{"formula": "VMo3Ga2C2", "sg": "P3m1", "xc": "DFT-PBEsol", "calculated bandgap energy [eV]": 0.00}
{"formula": "NiGaAs", "sg": "F-43m", "xc": "r²SCAN+rVV10", "density of states N(E) averaged over approximately E_F ± 0.2 eV [states/eV per atom]": 0.308, "mean Fermi speed [10⁵ m/s]": 6.973, "direction-averaged ω_p [eV]": 5.147, "product of resistivity and electron mean free path, averaged over directions [10⁻¹⁶ Ω m²]": 13.56}
{"formula": "MgSrNF", "sg": "R3m", "xc": "DFT-HSE06", "remark": "doubtful: two programs disagree under PBEsol", "c-axis lattice parameter [Å]": 20.75}
{"formula": "NaLuBi2O6", "sg": "R3", "xc": "DFT-r2SCAN", "remark": "doubtful", "ε_∞ (isotropic average)": 5.973, "direction-averaged n(0)": 2.444}